Simulation summary

harmonic transition-state theory on rev-vdW-DF2 run on *Al(CH3)3 decomposition to *Al(CH3)2 + *CH3 over the Al-terminated (110) facet of Al3Ta already covered by 7.2 Br adatoms per nm², slab cell with a surface area of 1.4 nm² (remark: this method missed its lab check on clean surfaces' barriers; the layer has a lower arrangement that the search missed; the surface itself rearranges; counts from the reactant's rearranged layer; may include a further rebuilding of the surface; any barrier to entering the layer is left out) finished: log10 of the reactive sticking coefficient at 300 °C, neglecting site blocking by the layer = -6.4